First-principles data

| crystal | space group | system | functional | remark | result |
|---|---|---|---|---|---|
| Ta2MgO6 | C2/m | - | hybrid DFT (HSE06) | doubtful | reciprocal of the direction-averaged inverse hole effective mass 2.465 mₑ |
| RuLaGeN | P4/nmm | - | TM | - | formation energy per atom -0.86 eV atom⁻¹ |
| Al4In2P5As | P3m1 | - | DFT (PBEsol) | - | bulk elastic modulus 77 GPa |
| Cd2SnZn2Te5 | Imm2 | - | r2SCAN+SOC | - | formation energy per atom -0.40 eV atom⁻¹ |
| MgScPtAg | F-43m | - | r2SCAN-L | - | formation energy per atom -0.68 eV atom⁻¹ |
| SnScSbTe4 | R3m | under uniaxial strain of +2% in the [0001] direction, other dimensions fixed | r2SCAN+rVV10 | - | calculated direct gap E_g,dir 0.585 eV |
| Hf2B | R-3m | - | hybrid DFT (HSE06) | - | cell volume per atom 16.3 Å³/atom |
| ordered Hg0.2Zn0.8S | I-4 | - | DFT (r2SCAN) | - | softest optical mode frequency at q = 0 (negative if unstable) 55.35 cm-1; mean electronic dielectric constant ε_∞ 5.964; long-wavelength index of refraction (isotropic average) 2.442 |
| MgHgZn2Te4 | P3m1 | - | AM05 | - | calculated band gap 0.53 eV |
| In2Sc3LuN6 | P3m1 | - | SOGGA | - | calculated direct gap E_g,dir 0.861 eV |
| NbPt2 | Immm | - | r2SCAN+SOC | - | density of electronic states g(E) within roughly 0.2 eV on either side of the Fermi level 0.530 states/eV per atom; mean carrier speed at the Fermi energy 6.107 10⁵ m/s |
| Cs2NaIrF6 | Fm-3m | - | DFT (PBEsol) | - | cell volume per atom 16.6 Å³/atom |